Simulation summary

We ran harmonic transition-state theory on r2SCAN+rVV10//rev-vdW-DF2 on the elementary step CO2* → CO* + O* on CO-precovered Ru(0001) (5.9 CO/nm²) (1.02 nm² cell) (remark: the same calculation in rev-vdW-DF2 missed its lab check on clean surfaces' barriers; any barrier to entering the layer is left out) and found that its log10(reaction probability per collision from the gas) at 300 °C, site blocking by the layer ignored is -1.0. When the reaction N2H4* → 2 NH2* on Mo(110) precovered with 6.2 Br per nm² (1.12 nm² cell) is calculated with harmonic transition-state theory on optB88-vdW//rev-vdW-DF2 (remark: the same calculation in rev-vdW-DF2 missed its lab check on clean surfaces' barriers; any barrier to entering the layer is left out), the log10(reaction probability per collision from the gas) at 300 °C, site blocking by the layer ignored is 0.0.